NiRu<sub>3</sub>P<sub>8</sub> (#10) | DFT (r2SCAN) | volume: 14.4 Å^3/atom
K<sub>3</sub>Pu<sub>2</sub>VS<sub>6</sub> (#12) | DFT (r2SCAN) | magnetic moment per atom: 1.00 Bohr magnetons per atom